First-principles data

Crystal & Space group & System & Functional & Remark & Result \\
\hline
Ti2Co7 & Fmmm & - & r2SCAN & doubtful; without LO-TO splitting & top optical phonon 388 cm⁻¹ \\
Li$_{3}$NbO$_{4}$ (trilithium niobate) & Pmn2$_{1}$ & - & r2SCAN & - & theoretical band gap 5.71 eV \\
Rh2 Si1 & Pnma & - & r2SCAN+SOC & - & density of states within about 0.4 eV of the Fermi level 0.638 states/eV per atom \\
Cd4 Hg1 S4 Te1 (010) & Cm & 4.2 Å thick & PBEsol & - & ionization potential 5.70 eV \\
La3 P2 S1 & P-3m1 & - & r2SCAN+SOC & - & theoretical band gap 0.00 eV \\
La2 O9 Sc2 Y2 & Cm & neutral Y on the La site ($\mathrm{Y_{La}}$) (site 1 of 2), 30-atom supercell, elemental reference states & HSE06 & doubtful: it includes the strain energy of another functional's geometry & defect formation energy -0.38 eV \\
Ge2 Ru3 Ta1 (101) & P4/mmm & 11.4 Å thick & WC & doubtful: it includes the strain energy of another functional's geometry & surface energy 2.13 J/m² \\
Ca1 Mg4 Sn3 & P4/mmm & neutral vacant Mg site ($\mathrm{Va_{Mg}}$), 32-site supercell & BEEF-vdW & - & density of states within about 0.4 eV of the Fermi level 0.249 states/eV per atom \\
Al1 Ca2 Ge4 Pt3 & P-4m2 & neutral vacant Pt site ($\mathrm{Va_{Pt}}$) (8-fold site), 30-site supercell & HSE06 & - & density of states within about 0.4 eV of the Fermi level 0.323 states/eV per atom \\
Cd1 Mg5 S6 (010) & C2/m & 5.5 Å thick & WC & - & ionization potential 4.10 eV \\
Co4 Fe1 Ni3 & P-6m2 & - & PBEsol & doubtful & energy of mixing from CoNi and CoFe in the P-6m2 structure -30.85 meV/atom \\
Sc15 Si32 W1 & P1 & - & BEEF-vdW & - & density of states within about 0.4 eV of the Fermi level 0.369 states/eV per atom \\